First-principles data

monoclinic HfO2 in P21/c, interstitial H next to interstitial H, charge +1, spin 1/2, about C1 symmetry, nucleus: Hf with 7 O at 2.03 to 2.28 Å, 3.55 Å from the atom with the most spin | HSE06 (remark: hardly checked against measurements for such a metal; this charge is never the stable one; the orbital term is left out, and may be large; the isotropic part lacks core polarization) | smallest-magnitude principal value of the ¹⁷⁷Hf hyperfine tensor: 11.2 MHz | intermediate-magnitude principal value of the ¹⁷⁷Hf hyperfine tensor: 12.2 MHz | largest-magnitude principal value of the ¹⁷⁷Hf hyperfine tensor: 12.4 MHz